Computed values

## WMo (P4/nmm), (100) surface, 4.4 Å film
EAM (force field) results
surface energy: 2.36 J/m²

## ordered Mo0.5W0.5B2 (Cm, no. 8)
r²SCAN results
density of states within about 0.4 eV of the Fermi level: 0.278 states/eV per atom

## RhAu2Bi4 (C2/m, no. 12)
HSEsol results
density of states within about 0.4 eV of the Fermi level: 0.394 states/eV per atom

## manganese monoboride (MnB) (I41/amd, no. 141)
GGA-PBEsol results
net spin moment of the cell: 23.21 μB
largest spin moment on one atom: 1.478 μB

## Cu5Co2PtNi6 (Cm, no. 8)
r²SCAN results
density of states within about 0.4 eV of the Fermi level: 0.899 states/eV per atom
spin polarisation near the Fermi level: -63.63 %
largest spin moment on one atom: 2.005 μB

## MnCrPt6 (P4/mmm, no. 123)
r²SCAN results
volume: 14.9 Å³ per atom

## PdAgSn2, film, in (11-20) orientation,, around 10 angstroms thick, outermost tin swapped out for bismuth
HSEsol results
work function: 4.45 eV

## VNiGe (010) surface (P21/m, no. 11), 12.1 Å thick film
HSE results
work function: 4.60 eV

## MgPt2Ni (I4/mmm, no. 139)
PBEsol+DMFT results
largest lasting moment of a d shell in the paramagnet: 0.536 μB
largest instantaneous moment of a d shell: 1.029 μB
mass enhancement of the quasiparticles: 2.213

## La2SbSe (11-20) surface (R-3m, no. 166), 11.1 Å thick film
vdW-DF-cx results
density of states within about 0.2 eV of the Fermi level: 0.530 states/eV per atom

## CuRe2Co3Si3 (Amm2, no. 38)
GGA-PBEsol results
volume: 11.9 Å³ per atom

## Ti4CuAl3 (R3m, no. 160)
HSE results
computed band gap: 0.00 eV

## Fe2Co2Al (R-3m), (0001) surface, 8.3 Å film
GGA-PBEsol results
density of states within about 0.2 eV of the Fermi level: 0.571 states/eV per atom
spin polarisation near the Fermi level: -30.76 %
largest spin moment on one atom: 2.792 μB
magnetocrystalline anisotropy (positive for an easy axis): 0.007 meV/atom
magnetocrystalline anisotropy per area of the film (positive for an easy axis): 0.080 mJ/m²
orbital moment of the most magnetic element: 0.053 μB

## Ga6AlBAs8 (Pm, no. 6), neutral H interstitial defect, 32-atom simulation cell
DFT-LDA results
remark: doubtful
net spin moment of the cell: 0.124 μB
largest spin moment on one atom: 0.033 μB

## MnPt3 (P63/mmc)
PBEsol+DMFT results
largest lasting moment of a d shell in the paramagnet: 3.881 μB
largest instantaneous moment of a d shell: 3.999 μB

## ZrCu6Ga6 (C2/m), neutral Cu-on-Ga antisite (site 3 of 3), 26-atom cell, from the pure elements
DFT-LDA results
remark: doubtful: it includes the strain energy of another functional's geometry
formation energy: 0.62 eV

## La6As2SbBi3 (C2/m)
MACE-MPA-0 (machine-learned potential) results
formation energy: -1.25 eV per atom

## Cr3GaHfSe8 (R3m, no. 160), neutral H interstitial defect, 26-atom simulation cell
r²SCAN results
largest shift of a host atom: 0.082 Å

## AuN2Te (P-1, no. 2)
OFR2 results
remark: doubtful: it includes the strain energy of another functional's geometry
formation energy: -0.01 eV per atom

## HfRu2Si2 (100) surface (I4/mmm, no. 139), 4.0 Å thick film
WC results
computed band gap: 0.00 eV

## NbS2F2 (P-1, no. 2)
SG4 results
remark: doubtful
hole mass (harmonic mean over directions): 3.817 m_e

## TaNb6C2N5 (P-6m2), O substituting for N (site 1 of 3), 6.67% O
r²SCAN results
lattice constant a: 2.977 Å
lattice constant c: 20.13 Å
mean distance from the doped site to its 6 nearest neighbours: 2.275 Å
change in volume per atom: 0.118 %

## InSbGeTe4 (R3m, no. 160), 2D sheet, 1-layer-thick film
r²SCAN results
remark: doubtful
ionization energy: 5.47 eV

## HfTa2Te6 (C2/m, no. 12), 2D sheet, 1-layer-thick film
rVV10 results
density of states within about 0.2 eV of the Fermi level: 0.672 states/eV per atom

## RuAsO4 (I41md, no. 109), H replacing O (next to 2 As and 1 Ru), 1 out of 16
PBEsol+DMFT results
largest lasting moment of a d shell in the paramagnet: 0.842 μB
largest instantaneous moment of a d shell: 1.556 μB

## Sr2Cu2CoO2S2 (100) surface (I4/mmm, no. 139), 5.7 Å thick film
HSE results
largest spin moment on one atom: 2.544 μB

## TiMn4Te4 (I4/m, no. 87)
MACE-MPA-0 (machine-learned potential) results
bulk modulus: 42 GPa

## Ir5Ge7 (I4mm, no. 107), Fe replacing Ir (5-fold site), 1 out of 15
vdW-DF-cx results
remark: doubtful: it includes the strain energy of another functional's geometry
substitution energy: 0.42 eV

## Mg5YAg6 (001) surface (P2/m, no. 10), 21.3 Å thick film
GGA-PBEsol results
density of states within about 0.2 eV of the Fermi level: 0.391 states/eV per atom

## TaIr (100) surface (Pmma, no. 51), 20.6 Å thick film
mBEEF results
remark: doubtful: it includes the strain energy of another functional's geometry
surface energy: 2.46 J/m²

## RhPt (110) surface (I41/amd, no. 141), 9.5 Å thick film
HSE results
computed band gap: 0.00 eV

## Ga4B3P7 (Cm), neutral P vacancy (site 5 of 7), 42-atom cell
r²SCAN results
largest shift of a host atom: 0.377 Å